DFT results

Calculations on Au2Ta4O11 (space group Cc) with Meep, on r2SCAN with the gap of HSE06 yield a zone efficiency of a planar lens at 633 nm of 54 %.
Calculations on MoYN₃ (space group C2/c) with Meep, on r2SCAN with the gap of HSE06 yield a zone efficiency of a planar lens at 633 nm of 79 %.
Calculations on BaSrLaBiO6 (space group P-1) with Meep, on r2SCAN with the gap of HSE06 yield a zone efficiency of a planar lens at 633 nm of 28.8 %.
With Meep, on r2SCAN+rVV10 with the gap of HSE06, we obtain for Bi₂SrO₄ (space group C2/m) a zone efficiency of a planar lens at 633 nm of 39.7 %.
With an index that was given by hand, we obtain for HgAg₂GeTe₄ (space group I4̄) (gap: HSE06, wavelength: 633, pitch: 285, height: 316) (remark: with an index that was given by hand) a zone efficiency of a planar lens at 633 nm of 10.6 %, a real part of the film's complex refractive index at 633 nm of 3.35 and a thin-film extinction coefficient (k) at λ = 633 nm of 0.75.
Calculations on orthorhombic Ti₂La₂O₇ (space group Cmc2₁) (gap: G0W0, wavelength: 633, pitch: 285, height: 316) with Meep, on r2SCAN with the gap of G₀W₀@r2SCAN yield a zone efficiency of a planar lens at 633 nm of 36.9 %.